DFT results

| formula | symmetry | system | method | LDA decomposition energy (compound minus competing-phase mixture) [meV/atom] |
|---|---|---|---|---|
| monoclinic Ta$_3$WSe$_8$ | Cm, No. 8 | compare: mixture | LDA against the same mixture relaxed again | 4 |
| monoclinic MgZrNi$_3$ZnSb$_3$ | Cm, No. 8 | compare: mixture | LDA against the same mixture relaxed again | 39 |
| hexagonal Pt$_3$SnBi$_2$ | P6$_3$/mmc, No. 194 | compare: mixture | LDA against the same mixture relaxed again | 25 |
| triclinic PbCu$_{15}$Zn$_8$GaSn$_7$S$_{32}$ | P1, No. 1 | compare: mixture | LDA against the same mixture relaxed again | 29 |